Computed values

Calculations on Ru at the Σ11 (332)[1-10] symmetric tilt grain boundary in bcc Mo (substituting for Mo 2.5 Å from the boundary plane, one solute atom per 0.93 nm²) with r2SCAN meta-GGA (remark: this method missed its lab check) yield a dopant or impurity segregation energy, bulk Mo substitutional site as zero (negative if trapped) of -0.54 eV.
With LDA on r2SCAN+rVV10 geometries, we obtain for an MFM capacitor at 0 V (ferroelectric: tetragonal P4mm PbTiO3 (001), both electrodes: Pt (001)) (17 cation planes thick, ending in PbO, fcc Pt strained to fit the film, single domain, with Ba in place of all the outermost cations at its top interface, at the top electrode) (remark: the same calculation in r2SCAN+rVV10 missed its lab check; carriers spilled into the film in r2SCAN+rVV10, so barriers and fields reflect a pinned band edge, not the interface; an interface reacted; includes any change in the interface's bonding) a switching-induced shift of the electron injection barrier (P away from minus toward the electrode) of 1.41 eV.
Calculations on the gas-phase reaction SbBr3 + NH3 → SbBr2(NH2) + HBr with transition-state theory on CCSD(T)//ωB97M-V (remark: not checked against measurements; the saddle lies below the separated products; the barrier from the reactants' complex may be much higher) yield a log10 of the rate per molecule in s⁻¹ at a co-reactant partial pressure of 100 Pa and 200 °C of -3.1, a log10 of the rate per molecule in s⁻¹ at a co-reactant partial pressure of 100 Pa and 300 °C of -2.0 and a log10 of the rate per molecule in s⁻¹ at a co-reactant partial pressure of 100 Pa and 400 °C of -1.2.
With r2SCAN on HSE06 geometries, we obtain for interstitial C in wurtzite AlN (P63mc) (charge +1, spin 1/2, about Cs symmetry, nucleus: Al with 4 N at 1.84 to 1.91 Å, 1.91 Å from the atom with the most spin) an aluminum-27 nuclear quadrupole coupling eQV_zz/h of 14.8 MHz and a Voronoi atomic spin population ρ of 0.000 electrons.
Calculations on the etch step (*O)3SiF + CHF3(g) → (*O)2SiF2 + *OCHF2 (CHF3 breaking the Si-O back bond) on OH-terminated amorphous SiO2 (4.1 OH nm⁻²) (at the Si that starts bonded to F at 1.58, O at 1.60, O at 1.61 and O at 1.63 Å, whose 1.63 Å bond breaks, 1.45 nm² cell) with r2SCAN+rVV10 (remark: this method missed its lab check on barriers; one patch of a glass that a learned potential made; one site of one small amorphous model; the reference surface relaxed to a lower form; the saddle may be that of another motion; the surface is metastable, as it has a lower form) yield an intrinsic activation barrier (referenced to the adsorbed reactants) of 2.38 eV, a transition-state energy minus the sum of the isolated reactant energies of 1.98 eV, a reverse barrier of 3.44 eV and a ΔE‡_overall (maximum of Ej − Ei with state j after state i) of 2.38 eV.
With HSE06 on r2SCAN geometries, we obtain for the O atom (of those within 4 Å) whose 1s level changes most at an O vacancy holding one H (charge +1) in amorphous In-Ga-Zn oxide (In:Ga:Zn = 5:1:6) (remark: such values missed their lab check; a learned potential made the glass; some sites include a lasting rearrangement of the glass) a mean abs(C_Q) of ¹⁷O over 12 sites of 3.15 MHz, a smallest magnitude of C_Q = e²qQ/h for ¹⁷O among 12 sites of 1.54 MHz, a highest absolute value of C_Q(¹⁷O) across 12 sites of 5.54 MHz and a standard deviation (1σ) of the magnitude of the ¹⁷O quadrupolar coupling constant C_Q over 12 sites of 1.24 MHz.
Calculations on gaseous Al(SiH3)Cl2⁻ (doublet, anion of: dichloro(silyl)aluminium) with ωB97X-D3(BJ) yield an Al-Si internuclear distance of 2.464 Å, a distance from central Al to ligand Cl of 2.204 Å, a θ(Cl–Al–Cl) of 107 deg and a Cl-Al-Si bond angle of 108 deg.
Calculations on V on Si's site in 3C-SiC (F-43m) (charge +1, no free-carrier scattering, 1e20 defects/cm³) with r2SCAN + T-matrix and Boltzmann transport (remark: this method missed its lab check on dopants that give free carriers; the defect's scattering is probably a little low) yield an average phonon-defect relaxation rate 1/τ at 2 THz, force-constant change only of 0.10 ns⁻¹, an average phonon-defect relaxation rate 1/τ at 3 THz, force-constant change only of 0.53 ns⁻¹, an average phonon-defect relaxation rate 1/τ at 4 THz, force-constant change only of 1.7 ns⁻¹, an average phonon-defect relaxation rate 1/τ at 6 THz, force-constant change only of 7.8 ns⁻¹, an average phonon-defect relaxation rate 1/τ at 8 THz, force-constant change only of 27 ns⁻¹ and an average phonon-defect relaxation rate 1/τ at 12 THz, force-constant change only of 32 ns⁻¹.
With HSE06 on r2SCAN geometries, we obtain for In2O3 (Ia-3) with Ga on 6.25% of the In sites (1.9×10²¹ cm⁻³) (periodic array of neutral dopants, site beside 6 O, at the undoped r2SCAN lattice, site symmetry -3, no spin-orbit coupling) (remark: not checked against measurements; another form is close in energy, and other methods may prefer it) a number of delocalized host-band carriers per dopant atom of 0.00 and a computed energy gap between the highest occupied and lowest unoccupied bands of the doped cell on the k-point mesh of 2.525 eV.
With PBE0-D3(BJ)/SMD//B3LYP-D4, we obtain for In-N cleavage by HCl(aq) in a model of InN in alkali (cluster: [In(OH)3-NH2]⁻) (3 further explicit waters, etchant at 1 mol/L, its parts already together, a path on which the metal first binds the new group) (remark: this method missed its lab check; includes the metal's uptake of water; the metal may hold too few waters) a ΔGRC relative to isolated reactants (T = 25 °C) of -116.8 kJ mol⁻¹, a ΔG‡(TS1) vs. separated reactants (In–Cl formation, 25 °C) of -104.1 kJ mol⁻¹, a ΔG(INT) relative to isolated reactants (bond unbroken, new metal-bound group other than H₂O, T = 25 °C) of -132.1 kJ mol⁻¹, a Gibbs free energy of TS2 (In–N bond cleavage) relative to the separated reactants at 25 °C of -97.8 kJ mol⁻¹ and a ΔGPC relative to isolated reactants (T = 25 °C) of -112.3 kJ mol⁻¹.
Calculations on initially bare TiN(100), after replacing 2.8 N per nm² by 3 Cl each (0.71 nm² cell) with RPBE//r2SCAN+rVV10 (remark: a rebuilt layer, which a real surface needn't reach) yield a work function (WF) of 4.50 eV and a work function change relative to the unmodified surface of 1.87 eV.
Calculations on random substitution of zirconium by silicon in zirconium disilicide (Cmcm, orthorhombic) (2.9 per 100 lattice sites, or 9% of the Zr sites) with DFT (PBEsol) (remark: many defects may have changed form on relaxing) yield a shortest Zr–Zr distance of 3.51 Å, a minimum interatomic distance r_min for Zr-Si pairs of 2.65 Å and a shortest Si–Si distance of 2.33 Å.
Calculations on the gas-phase dissociative ionization e⁻ + Et2S → CH3CH2SCH2⁺ + CH3 + 2 e⁻ (parent molecule: diethyl sulfide) with ωB97M-V//ωB97X-D3(BJ) (remark: not checked against measurements) yield an Eth (thermochemical, 0 K) of 10.26 eV.
Calculations on [100](010) slip in platinum monogermanide (Pnma, orthorhombic) (between atomic planes 1.86 Å apart, axes b < a < c) with RPBE on r2SCAN geometries (remark: not checked against measurements) yield an unstable stacking energy, atoms relaxed only perpendicular to the fault plane of 1361 mJ/m².
Calculations on Mo(CH3NCH2) adsorbed on Si-terminated tetragonal MoSi2(112) with optB88-vdW//rev-vdW-DF2 (remark: the same calculation in rev-vdW-DF2 missed its lab check) yield a formation energy w.r.t. Mo(s) + CH4(g) + NH3(g) + H2(g) of 1.33 eV.
With ωB97M-V/SMD//B3LYP-D4, we obtain for Sn–O bond cleavage in Sn(OH)3-OSn(OH)3 (a cluster model of SnO2) by HF in aqueous solution (4 further explicit waters, etchant at 1 mol/L, a path on which the metal first binds the new group) (remark: this method missed its lab check; includes the metal's uptake of water; the metal may hold too few waters; forms with a further bridge, which can be much lower, were left out) a ΔGRC relative to isolated reactants (T = 25 °C) of -104.9 kJ mol⁻¹, a free energy of TS1 (Sn–F formation with H transfer) relative to the isolated reactants at 25 °C of -66.9 kJ mol⁻¹, a ΔG(INT) relative to isolated reactants (bond unbroken, new metal-bound group other than H₂O, T = 25 °C) of -131.8 kJ mol⁻¹, a Gibbs free energy of TS2 (Sn–O bond cleavage) relative to the separated reactants at 25 °C of -75.6 kJ mol⁻¹ and a ΔGPC relative to isolated reactants (T = 25 °C) of -87.6 kJ mol⁻¹.